Simulation summary

With r²SCAN, we obtain for a Zn atom (neighbours O at 1.91, 1.95 and 1.98 Å; nearest metal In at 2.95 Å; 2.08 Å from the defect) at an O vacancy (charge +1; the missing O was bonded to 1 Ga and 3 Zn; nearest metals Ga at 1.8 Å, Zn at 2.1 Å, Zn at 2.9 Å, Zn at 3.1 Å and Ga at 3.3 Å) in a-InGaZnO₄ (cooling rate 3 K/ps) (remark: not checked against measurements; a learned potential made the glass; it may ionize in a larger cell; the isotropic part lacks core polarization; this form is never the stable one in HSE06) a ⁶⁷Zn isotropic hyperfine parameter A_iso of 42.4 MHz, a smallest-magnitude principal value of the ⁶⁷Zn hyperfine tensor of 38.7 MHz, a ⁶⁷Zn hyperfine principal value (intermediate in magnitude) of 41.4 MHz and a zinc-67 principal hyperfine parameter A of largest magnitude of 47.3 MHz.